DFT results

According to rev-vdW-DF2//r2SCAN+rVV10, OH adsorbed on hydroxylated α-Al2O3(1-102), with 4.1 terminal OH and 4.1 bridging OH per nm² (coverage 0.82 × 10¹⁴ cm⁻², molecular state) (remark: not checked against measurements; a bond of the surface opens) has an electronic adsorption energy ΔE_ads, exothermic negative of -2.09 eV.
According to r2SCAN+rVV10, HNMe2 adsorbed on bare Ge(111), with adatoms and rest atoms (2×2) (coverage 0.60 × 10¹⁴ cm⁻², molecular state) (remark: this method missed its lab check) has an electronic adsorption energy ΔE_ads, exothermic negative of -0.80 eV.
At the rev-vdW-DF2 level, Hhfac adsorbed on Rh(100) (Hhfac: hexafluoroacetylacetone (enol)) (remark: this method missed its lab check) shows an adsorbate binding energy (negative = attractive) of -2.41 eV and a formation energy (gas-phase reference states: H2O, CH4, HF, H2) of 7.34 eV.
According to optB88-vdW//rev-vdW-DF2, MoCp(CO)2(NO) adsorbed on Mo(321) precovered with 10.8 H per nm² (1.67 nm² surface supercell) (remark: the same calculation in rev-vdW-DF2 missed its lab check on clean surfaces; an adsorbed state may be short-lived) has an adsorbate binding energy (negative = attractive) of -4.40 eV.